{"compound": "Ru", "space_group": "P63/mmc, no. 194", "system": "(0001) face", "method": "r²SCAN+rVV10//rev-vdW-DF2", "remark": "not checked against measurements", "E_surf [J/m^2]": 3.24}
{"compound": "C", "space_group": "Fd-3m", "system": "in tension along [100], other stresses relaxed", "method": "RPBE", "true tensile stress σ at ε = 15% [GPa]": 126.5, "true tensile stress σ at ε = 17.5% [GPa]": 141.7, "true tensile stress σ at ε = 20% [GPa]": 154.7, "true tensile stress σ at ε = 22.5% [GPa]": 165.9, "true tensile stress σ at ε = 25% [GPa]": 175.4, "true tensile stress σ at ε = 27.5% [GPa]": 183.1}